First-principles data

HSE06 hybrid DFT predicts that Mo on In's site next to interstitial F in bixbyite In2O3 (Ia-3) (charge +1, spin 1/2, on the In site with 6 O at a mean 2.19 Å, about C1 symmetry, nucleus: In with 6 O at 2.12 to 2.25 Å, 3.37 Å from the atom with the most spin) (remark: the isotropic part lacks core polarization) has an A_iso(¹¹⁵In) of 100 MHz and a ¹¹⁵In dipolar hyperfine coupling T (A∥ = A_iso + 2T) of 2.40 MHz.
PBEsol on HSE06 geometries predicts that Ga on P's site in zinc-blende InP (F-43m) (charge 0, spin 1, about C3v symmetry, nucleus: In with 4 P at 2.55 to 2.56 Å, 6.55 Å from the atom with the most spin, mean of 3 alike) (remark: the ground state is unsure; the isotropic part lacks core polarization) has an A_iso(¹¹⁵In) of 13.4 MHz and a ¹¹⁵In dipolar hyperfine coupling T (A∥ = A_iso + 2T) of 2.23 MHz.